optB86b-vdW on r2SCAN geometries gives Cu on Ta's site in TaSi2 (P6222) (rich limits set by the pure elements or spontaneous vacancies, ignoring other compounds) (remark: not checked against measurements) a solution energy of Cu under Ta-rich conditions, relative to bulk Cu of 3.06 eV and a solution energy of Cu under Si-rich conditions, relative to bulk Cu of 1.70 eV. r2SCAN predicts that As on Cu's site at the coherent twin boundary on (111) in Cu (Fm-3m) (remark: this method missed its lab check) has a change in fault energy per 1% of sites, estimated for a dilute random solid solution of -6.1 mJ/m². HSE06 predicts that interstitial C in C (Fd-3m) (in its lowest form at each charge) has an E_f(strained) − E_f(unstrained) for q = +1 at EF = E_VBM, hydrostatic ΔV/V0 = -1.5% of 459 meV, an E_f(strained) − E_f(unstrained) for q = +1 at EF = E_VBM, hydrostatic ΔV/V0 = +1.5% of -447 meV, a formation energy relative to the unstrained crystal at -2% biaxial strain in the (001) plane, most stable orientation, defect charge +1, Fermi energy at the valence band edge of 610 meV, a formation energy relative to the unstrained crystal at +2% biaxial strain in the (001) plane, most stable orientation, defect charge +1, Fermi energy at the valence band edge of -1275 meV, an E_form(ε = -1%) − E_form(ε = 0), uniaxial σ ∥ [110], q = +1, EF = EV, lowest-energy orientation of 163 meV and an E_form(ε = +1%) − E_form(ε = 0), uniaxial σ ∥ [110], q = +1, EF = EV, lowest-energy orientation of -326 meV. r2SCAN+SOC + Boltzmann transport with a constant relaxation time predicts that BaPd2As2 (I4/mmm) (r2SCAN structure) (remark: the same calculation in r2SCAN missed its lab check on Hall coefficients for a constant mean free path; a component's sign depends on the scattering that is assumed; so anisotropic that a polycrystal's value can lie far from the mean) has an ordinary Hall effect (OHE) coefficient in a weak a-axis magnetic field at 295 K (negative for electrons) of 0.990 ×10⁻¹⁰ m³/C, an ordinary part of the weak-field Hall coefficient at 295 K for H//c (RH < 0 if electron-like) of 4.11 ×10⁻¹⁰ m³/C and an ordinary RH at 295 K (low-field limit, directional average, negative if electron-like) of 2.03 ×10⁻¹⁰ m³/C.